Computed values

We ran r²SCAN+SOC on HfTa2Nb3N6 [P-6m2] and found that its energy of formation is -1.36 eV/atom.